Formula & Symmetry & System & Theory & Remark & Result \\
\hline
Ge₅Si₃ & P4̄m2 & v_Si⁰ (next to 2 Ge and 2 Si), supercell of 32 atoms, under germanium-rich conditions & HSE06 & doubtful: it includes the strain energy of another functional's geometry & ΔE_f 3.49 eV \\
UPt(112̄0) & R3̄m & 4.3 Å thin film & LDA & - & mean density of states in a window of roughly ±0.2 eV centred on E_F 2.483 states/eV per atom; spin polarization ratio near the Fermi energy 39.77 %; highest spin magnetic moment among all atomic sites 1.729 Bohr magnetons \\
RuIrCu & - & (101) slab, ≈10 Å thick, Cu → Rh substitution at the outermost Cu sites & r²SCAN & - & workfunction 4.77 eV \\
Mg2AgGaS4 & I-42m & (100) surface, 14.2 Å film & TASK & - & calculated min. direct gap 2.946 eV \\
BiSbV₂O₈ & I4̄ & - & r2SCAN+rVV10 & doubtful: the cell and its end members may not have kept one structure & E_mix (ref. BiVO₄ and SbVO₄, both I41/a) 2.524 meV atom⁻¹ \\
Ag₄Zn₅Al & P4/mmm & - & PET-MAD-S 1.6 (machine-learned potential) & - & bulk modulus 88 GPa \\
In₃GaTeSe₃ & Pm & 2D sheet, 2 ML & LDA & doubtful & VBM depth below vacuum 5.41 eV \\
Ga2Te5 & Cmc21 & sheet, 1 layer & r2SCAN+D3(BJ) & - & VBM depth below vacuum 5.13 eV \\
ScPd₄Au₃(100) & I4/mmm & 4.1 Å thin film & HISS & - & workfunction 4.94 eV \\
V₅Pd(110) & C2/m & 11.4 Å thin film & HISS & - & workfunction 3.60 eV \\
ScTi₅N₆ & C2/m & S_N (site 2 of 2), sublattice concentration 1/24 & r²SCAN & - & mean density of states in a window of roughly ±0.4 eV centred on E_F 0.383 states/eV per atom \\
Pt₃Ag(112̄0) & R3̄m & 4.1 Å thin film & HISS & - & mean density of states in a window of roughly ±0.2 eV centred on E_F 0.731 states/eV per atom \\
NbI₃Br & C2/m & - & PET-OMAD-S (machine-learned potential) & doubtful: it includes the strain energy of another functional's geometry & formation energy -0.74 eV per atom \\
Pb₃SnS₄(101̄0) & R3̄m & 4.8 Å thin film & r²SCAN & - & calculated energy gap 0.92 eV \\
VWSi₄(101) & P4/mmm & 8.8 Å thin film & PBEsol & - & workfunction 5.02 eV \\
InAsS₃ & - & Ti_As in a sheet, sublattice concentration 1/4 & r²SCAN & - & energy of substitution -3.42 eV \\